Simulation summary

formula  space group  method  formation energy [eV per atom]
Ni3CuAl2  P3m1, trigonal  HSE06  -0.16